Calculated properties

## BiLu0.5Sc0.5O3/Pb0.5Sr0.5SnO3 heterojunction, pseudomorphic on BiLu0.5Sc0.5O3(001)
a dielectric-dependent hybrid + SOC results
remark: this method failed a lab check: barrier for electrons
conduction band offset of Pb0.5Sr0.5SnO3 with respect to BiLu0.5Sc0.5O3: -0.685 eV

## SiGe₃–amorphous ZrN₀.₁₉O₁.₇₁ interface
r²SCAN results
remark: a learned potential made the glass; this method failed its lab check
gate dielectric density: 5.186 g/cm3
insulator ε_∞: 4.748

## fcc Rh(111)/monoclinic Lu₂SiO₅(111̄) junction
r²SCAN+rVV10 results
remark: this method failed a lab check: work of separation
work of interfacial separation: 1.36 J/m2

## Pb0.5Ca0.5HfO3/LaScO3 heterojunction, pseudomorphic on Pb0.5Ca0.5HfO3(001)
a dielectric-dependent hybrid + SOC results
valence band offset of Pb0.5Ca0.5HfO3 with respect to LaScO3: 1.027 eV
computed E_g(Pb0.5Ca0.5HfO3): 4.387 eV
computed E_g(LaScO₃): 6.171 eV